Computed values

With r2SCAN-D4/SMD//B3LYP-D4 with 12 explicit outer waters, we obtain for the aqueous equilibrium [Bi(NH3)(H2O)7]³⁺ ⇌ [Bi(NH3)(OH)(H2O)4]²⁺ + 2 H2O + H⁺ (remark: the same calculation in ωB97M-V/SMD missed its lab check; the method's mean absolute error on like measurements is 2.6 log units) an acid dissociation exponent at 25 °C of 2.6. Calculations on interstitial hydrogen near the interface between amorphous HfO$_2$ and the underlying amorphous SiO$_2$ (0.5 Å into the amorphous SiO2 from interface 2, bonded to 1 O at charge +1, bonded to 1 Si at charge -1) with HISS (remark: one site in one model; the H stays a proton, with its electrons on the stack's own atoms; the same calculation in HSE06 missed its lab check) yield an effective correlation energy U_eff at charge state 0 of -3.15 eV. With r²SCAN, we obtain for Ta replacing Sn in cassiterite (tin dioxide) (charge +1) (remark: such values missed their lab check, which had only other elements) a Sn 3d core-electron binding energy shift ΔCEBE referenced to defect-free bulk (initial-state model, mean of 2 atoms at a distance of 3.2 Å from the defect centre) of 0.55 eV and a Sn 3d core-electron binding energy shift ΔCEBE referenced to defect-free bulk (initial-state model, mean of 3 atoms at a distance of 3.7 Å from the defect centre) of 0.35 eV. Calculations on an O atom (bonded to 1 In, 1 Ga and 1 Zn; 3.71 Å from the defect) at interstitial H (charge +1; as a hydroxyl; nearest metals Ga at 2.4 Å, Zn at 2.5 Å, Zn at 2.7 Å, Zn at 2.8 Å and Ga at 3.0 Å) in amorphous InGaZnO4 with HSE06 on r2SCAN geometries (remark: such values missed their lab check; a learned potential made the glass) yield a nuclear quadrupole coupling constant C_Q of ¹⁷O of 5.80 MHz. With PBE0-D3(BJ)//ωB97X-D3(BJ), we obtain for the reaction InF(NH$_2$)$_2$(g) → In(NH$_2$)$_2$(g) + F(g) (remark: not checked against measurements) a 0 K bond dissociation energy of 4.73 eV. With r2SCAN+rVV10, we obtain for the reaction OH* + EtOH → OEt* + H2O (EtOH = ethanol) on amorphous SiO$_2$ with 4.1 OH/nm² (1.45 nm² cell) (remark: one patch of a glass that a learned potential made; the slab has a lower form) a bond distance of the new Si-O bond in the final state of 1.62 Å and a bond distance of the new H-O bond in the final state of 0.98 Å. Calculations on the Σ3 (111) symmetric tilt grain boundary about the [1$\bar{1}$0] axis in CsCl-type RuAl, with Mn substituting for Ru (6.49 solute atoms per nm²) with PBEsol yield a Mn dopant magnetic moment of 2.62 Bohr magnetons. With DD-PBE0 on r2SCAN geometries, we obtain for an added Ru atom in a-Y$_2$Si$_2$O$_7$ (charge +2, mean over cells) (remark: not checked against measurements; a learned potential made the glass) a barrier to diffuse 10 Å from its lowest-energy site of 3.31 eV.